First-principles data

According to r²SCAN+rVV10, Sc3AsTe2 (C2/m) has a ρ_calc of 5.45 g/cm^3, a formation energy ΔEcp relative to the most competing phases of 41 meV per atom, a cohesion energy of 4.89 eV/atom and a total DOS at the Fermi energy of 0.56 per eV per atom.